Calculated properties

Ti3TeSe3 (#12), randomly substituted solid solution by r2SCAN+rVV10 -> mean abs. μ_spin in Ti spheres 0.75 μB
Mg0.375Cu0.625WO4 (#13), randomly substituted solid solution by r2SCAN (remark: The cell didn't keep the structure that is given, since it was strained by 5%, so its values are those of a distorted form) -> mean abs. μ_spin in Cu spheres 0.69 μB
GdV0.375Al0.625O3 (Pnma), random alloy by r2SCAN+U -> mean abs. μ_spin in Gd spheres 6.85 μB, mean abs. μ_spin in V spheres 1.48 μB
Ni0.5Ca0.5Nb2O6 (#60), randomly substituted solid solution by r2SCAN+U -> mean abs. μ_spin in Ni spheres 1.72 μB